Computed values

We ran one-shot HSE06 on r2SCAN+rVV10 orbitals and geometries on a free-standing (110) film of 8 cation layers cut from monoclinic (P21/c) HfO2 (with 1 × (O replaced by 2 F) on each face per 38 Å² cell) (remark: not checked against measurements) and found that its surface energy (mean of both faces, relative to the crystal and free HF and H2O at 0 K) is 0.34 J/m², its energy relative to the bulk monoclinic (P21/c) phase and free HF and H2O at 0 K is 100.9 meV per cation, its energy change from the bare film (per O replaced by 2 F, taking up HF and giving off H2O, negative if favorable) is -2.776 eV and its change in ionisation energy from the bare film (from the bulk band edge, mean of both faces) is 2.28 eV.